First-principles data

We ran rev-vdW-DF2 on InMe3 on the adsorbate-free Ag(111) surface (undissociated, 0.87 molecules/nm²) and found that its shortest bond from adsorbate In to surface Ag is 3.10 Å.